1. AsCoTe [Pmn2<sub>1</sub>, #31]: r2SCAN+rVV10 magnetization M 0.00 μ_B/atom
2. Ta3ReB4 [Pmm2]: PBE enthalpy of formation -0.64 eV per atom
3. RbSbO2 [C2/c]: HSE06 computed E<sub>g</sub> 3.14 eV
4. Cl<sub>2</sub>INa [R-3m, #166]: PBE magnetization M 0.00 μ_B/atom
5. AgCuK<sub>2</sub>O<sub>4</sub> [Amm2, #38]: r2SCAN+rVV10 bulk modulus B 40 GPa
6. CdGeLi<sub>2</sub>Se<sub>4</sub> [Pmn2<sub>1</sub>, #31]: HSEsol volume 24.0 A^3/atom
7. BiTe2Br4 [P-1]: HSE06 computed minimum direct band gap 1.49 eV
8. CoMnS<sub>2</sub> [R3m, #160]: r2SCAN+rVV10 enthalpy of formation -0.78 eV per atom